{"compound": "A-type lanthanum oxide", "system": "Cr_La, defect charge +1, total spin 1, approximate point group C3v", "method": "HSE06 hybrid DFT", "net spin on all the Cr atoms [electrons]": 1.90, "net spin on all the La atoms [electrons]": 0.01, "net spin on all the O atoms [electrons]": 0.09}